[WC] Hf2ZrCBN (space group Pm), 1:1 superlattice: density of states within about 0.4 eV of the Fermi level = 0.185 states/eV per atom
[GGA-PBEsol] PtNiSiGe (space group Pm), 1:1 superlattice (remark: doubtful: it includes the strain energy of another functional's geometry): formation energy = -0.52 eV per atom
[GGA-PBE] RhPt (space group P4/mmm), 1:1 superlattice: resistivity times mean free path, ρλ (along c) = 3.204 10⁻¹⁶ Ω m²
[WC] ordered LiAg2Sn0.5Ge0.5 (space group P4/mmm), 1:1 superlattice: density of states within about 0.4 eV of the Fermi level = 0.230 states/eV per atom